Calculated properties

Si–O bond cleavage in Si(OSiH3)(OH)2-OH (a cluster model of SiO2) by aqueous F⁻ in the presence of NH4⁺, 3 more waters included explicitly, 1 mol dm⁻³ etchant with its components already associated, proceeds associatively | ωB97M-V/SMD//B3LYP-D4 (remark: this method missed its lab check) | electronic energy change from the isolated reactants to the product complex: -47.5 kJ/mol
Si-Ge bond breaking by OH⁻(aq) in SiGe modeled as a Si(OH)3-Ge(GeH3)3 cluster, 3 extra explicit H2O, [etchant] = 1 M, associative pathway | ωB97M-V/SMD//B3LYP-D4 (remark: this method missed its lab check) | electronic energy change from the isolated reactants to the product complex: -169.4 kJ/mol
Ga–O bond scission in Ga(OH)2(H2O)–OZn(OH)(H2O)2 (cluster model of In-, Ga-, Zn- or Sn-based oxides like IGZO or ITO) by HCl in water, explicit solvation by 3 extra waters, 1 molar etchant in preassociated form, bond from metal to entering group formed first | ωB97M-V/SMD//B3LYP-D4 (remark: this method missed its lab check; includes the metal's uptake of water; the metal may hold too few waters; forms with a further bridge, which can be much lower, were left out) | electronic energy change from the isolated reactants to the product complex: -107.9 kJ/mol
the aqueous cleavage of the Si-O bond of Si(OH)F2-OSiH3 (a cluster model of SiO2) by H3PO4, 3 further explicit waters, etchant at 1 mol/L, associative path | ωB97M-V/SMD//B3LYP-D4 (remark: this method missed its lab check) | electronic energy change from the isolated reactants to the product complex: -28.1 kJ/mol